When the initial uptake of HfCl4 after the inhibitor isopropanol (100 Pa; a full layer wherever it stays) on uncovered W(110) vs. NH2/NH-terminated amorphous Si3N4 (4.3 and 4.3 per nm² respectively) (precursor at 10 Pa) is calculated with transition-state theory on optB88-vdW//r²SCAN+rVV10 (no better than guessing on published processes) (remark: r2SCAN+rVV10 missed its lab check on sticking probabilities; first steps on ideal surfaces, not a film's selectivity; one patch of a glass that a learned potential made; the limits are for a further step that takes 1 s or no time; the slab has a lower form; this approach missed its lab check on selectivity; uptake on Si3N4 is rough; uptake on W(110) is rough), the lower bound on log10 of the ratio of uptake rates, W(110) to Si3N4, at 250 °C is -11.8, the lower bound on log10 of the ratio of uptake rates, W(110) to Si3N4, at 350 °C is -12.8, the log10(uptake rate on W(110) / uptake rate on Si3N4) at 250 °C, upper limit is -10.7 and the log10(uptake rate on W(110) / uptake rate on Si3N4) at 350 °C, upper limit is -9.7.